We ran r2SCAN+rVV10 on Cu adatom on free-standing 1H-MoSe₂ monolayer with a MoSe_6 vacancy, one Mo removed with all six nearest Se (remark: not checked against measurements; the empty opening is metastable; the atom falls into the opening, which then holds it; leaving the opening costs more) and found that its through-sheet diffusion barrier from where the atom lands is 0.00 eV.
We ran PBEsol on HSE06 geometries on a native O interstitial (Oᵢ) in baddeleyite (zirconia) (charge +1, spin 1/2, about C1 symmetry, nucleus: O with 1 O at 1.36 Å and 3 Zr at 2.20 to 2.38 Å, 1.36 Å from the atom with the most spin) (remark: this charge is never the stable one) and found that its isotropic ¹⁷O hyperfine constant A_iso is -9.75 MHz, its axial component of the ¹⁷O hyperfine tensor, (A∥ − A_iso)/2 is -31.2 MHz, its ¹⁷O nuclear quadrupole coupling e²Qq/h is -14.3 MHz and its Voronoi spin population of the atom is 0.171 electrons.
We ran HSE06 (relaxed in HSE06) on F on O's site in amorphous In-Ga-Zn oxide (In:Ga:Zn = 1:3:2) (at an O site originally bonded to Ga at 1.82 Å, Zn at 1.99 Å, Zn at 2.00 Å, Zn at 2.02 Å) (remark: a learned potential made the glass; not checked against measurements; one site in one model) and found that its E_CBM - E(1+/1-) is -0.37 eV.
We ran HSE06 ΔSCF on r2SCAN+rVV10 geometries on a C atom (in C7H12HfNO2; bonded to H, 2 C and Hf; one of 5 alike) of the adsorbed product of the step O-Hf(C5H5)(NMe2)2* + H2O2 → O-Hf(C5H5)(NMe2)(OOH)* + HNMe2 (earlier: HfCp(NMe2)3 binds at O-H and loses NMe2 as HNMe2) on α-cristobalite SiO₂(101) with 4.9 Q³ silanols/nm² (0.61 nm⁻² coverage) (remark: not checked against measurements; the product may have lower forms) and found that its ΔEB(C 1s) vs. C bonded to H, 2 C and Hf in HfCp(NMe2)3(g) is 0.07 eV.
When the reaction HfCp(NMe2)3 → C11H22HfN3* + H* (by C-H scission; HfCp(NMe2)3 = (cyclopentadienyl)tris(dimethylamido)hafnium) at a full inhibitor layer of trimethoxy(propyl)silane (bound by Si(nPr)(OMe)3 → SiC5H13O2* + CH2O* + ½ H2; 2.0 per nm²), less one molecule per cell, on clean (110) surface of tungsten (1.48 nm² supercell, gas pressure 10 Pa) is calculated with transition-state theory on r2SCAN+rVV10 (remark: not checked against measurements; assumes that the H is carried off; the reference layer relaxed to a lower form; with estimated vibrations), the log10 of net reaction events per site per second at 150 °C, disregarding competing reactions is 4.1, the log10 of net reaction events per site per second at 250 °C, disregarding competing reactions is 4.1 and the log10 of net reaction events per site per second at 350 °C, disregarding competing reactions is 3.8.
When a bilayer of WSSe (S-W-Se from the bottom) in AbA BaB stacking (stacking notation starts at the bottom, capitals mark anions) is calculated with rev-vdW-DF2 (remark: not checked against measurements), the valence band edge referenced to the upper vacuum level is -4.583 eV and the conduction band edge with respect to the vacuum level above the slab is -3.555 eV.
We ran RPBE on rev-vdW-DF2 geometries on one Sc atom on free-standing monolayer 1H-NbS2 with two S vacancies, one in each face and as close as they can be (remark: not checked against measurements; a trap on the path costs more to leave) and found that its through-sheet diffusion barrier from where the atom lands is 1.84 eV.
We ran one-shot HSE06 on r2SCAN+rVV10 orbitals and geometries on an M-phase (P21/c) HfO₂ (111) film with 5 layers of metal ions and vacuum on both sides (substitutional NH on O sites, 2 per side per 49 Å² cell) (remark: this method missed its lab check; sensitive to the arrangement of H; the k-mesh can miss a band edge) and found that its bulk-referenced ionization potential (average of the two surfaces) is 7.07 eV.
We ran r2SCAN on the 19 non-hydroxyl O atoms (those within 4 Å of the defect) at an O vacancy holding two H (charge +2; as one H on metal and a hydroxyl; the missing O was bonded to 4 In; nearest metals In at 2.1 Å, In at 2.2 Å, In at 2.3 Å, In at 2.6 Å and In at 3.6 Å) in a-InGaO (In:Ga = 2:1) (remark: not checked against measurements; a learned potential made the glass; without the cell's charged background, about 0.2 eV higher per unit of positive charge) and found that its average O 1s XPS binding-energy shift (initial-state approximation, referenced to the same atoms without the defect) is 0.19 eV.
We ran LAK on interstitial O in a stack with an a-HfO₂ dielectric and Ru(0001) top and bottom electrodes (7.5 Å off the electrode's outermost plane at interface 1, located in a-HfO₂, 10.5×10¹³ per cm²) (remark: one site in one model; includes another atom's leaving its site) and found that its defect charge state q at the Fermi level of the electrode is -2 e, its electrons donated by the defect to the electrode (Bader) is -0.86 and its Bader charge of the O atom is -1.35 e.
We ran scalar-relativistic CCSD(T) on an isolated pair of neutral Be and Sb atoms (lowest electronic state found, classical scattering by the repulsive part of the potential, by centre-of-mass energy) (remark: not checked against measurements) and found that its momentum-transfer cross section at 100 eV is 2.53 Å², its momentum-transfer cross section at 300 eV is 1.37 Å², its momentum-transfer cross section at 1000 eV is 0.604 Å² and its momentum-transfer cross section at 3000 eV is 0.248 Å².
We ran detailed balance with unit sticking on rev-vdW-DF2 on Ni(tmeda)Cl2 adsorbed on Ni/Si-terminated NiSi(010) (axes b < a < c) (tmeda: tetramethylethylenediamine) (remark: this method missed its lab check on binding energies; some starts fell apart, so it may be short-lived) and found that its lg(k_des/s⁻¹) at T = 200 °C is -13.2, its lg(k_des/s⁻¹) at T = 300 °C is -7.8 and its lg(k_des/s⁻¹) at T = 400 °C is -4.1.